{"compound": "Ca2MgO3(010) slab", "space_group": "Immm", "system": "11.6 Å thick", "method": "r²SCAN+D3(BJ)", "surface energy [J/m2]": 1.0}
{"compound": "K2AlGaSe4", "space_group": "C2", "method": "PBEsol", "density [g/cm³]": 3.496, "mean distance to the nearest neighbour [Å]": 2.638, "lattice constant a [Å]": 8.180, "lattice constant b [Å]": 10.71, "lattice constant c [Å]": 6.176, "β of the conventional cell [°]": 120.5}